Calculated properties

When KScSeS in R-3m is calculated with r2SCAN+rVV10, the magnetic moment is 0.0 μB per atom. We ran r2SCAN+rVV10 on Ba3 O9 Ti2 Zr1 in Cm and found that its magnetic moment is 0.0 μB per atom. We ran r²SCAN on K2SnF6 (potassium hexafluorostannate) in P-3m1 and found that its magnetic moment is 0.0 μB per atom. We ran r²SCAN on H2 Hg1 Sc2 in I4/mmm and found that its magnetic moment is 0.0 μB per atom. We ran r2SCAN+rVV10 on Bi1 Br5 Tl2 in Pnma and found that its magnetic moment is 0.0 μB per atom. When Ba3 Br2 Ca1 P2 in Cm is calculated with r2SCAN+rVV10, the magnetic moment is 0.0 μB per atom. When F8 Hg3 Mo1 O2 Ti1 in P21 is calculated with r²SCAN, the magnetic moment is 0.0 μB per atom. When Ga3 Mg1 N3 in P3m1 is calculated with HSE06, the magnetic moment is 0.0 μB per atom. We ran r²SCAN on Al4 Pd3 Ru1 in Im-3m and found that its magnetic moment is 0.0 μB per atom. We ran PBEsol on ScMgAu2 in Fm-3m and found that its magnetic moment is 0.0 μB per atom. When cubic perovskite RbMgF3 in Pm-3m is calculated with r²SCAN, the magnetic moment is 0.0 μB per atom. When MoSeS (molybdenum sulfide selenide) in P-3m1 is calculated with r2SCAN+rVV10, the magnetic moment is 0.0 μB per atom. When B2 Nb1 Sc1 in Amm2 is calculated with r²SCAN, the magnetic moment is 0.0 μB per atom. We ran r2SCAN+rVV10 on Mg2HgTe3 in I-4m2 and found that its magnetic moment is 0.0 μB per atom. We ran HSE06 on wurtzite beryllium sulfide and found that its magnetic moment is 0.0 μB per atom. We ran r2SCAN+rVV10 on As1 Rh1 S1 in P213 and found that its magnetic moment is 0.0 μB per atom.